{"compound": "amorphous SiO2 with a surface Si-CH3 density of 4.1 nm⁻²", "system": "etch step (*O)2Si(CH3)2 + H2O(g) → (*O)2Si(CH3)(OH) + CH4(g) (H2O replacing CH3), attack on the 1.85 Å bond of the Si with pre-reaction bonds to O (1.64, 1.65 Å) and C (1.84, 1.85 Å), in a cell of 1.45 nm²", "method": "HSE06-D3(BJ)//r²SCAN+rVV10 with a ωB97M-V cluster correction", "remark": "not checked against measurements; one patch of a glass that a learned potential made; one site of one small amorphous model", "ΔE_ads prior to reaction (< 0 when bound) [eV]": -0.34}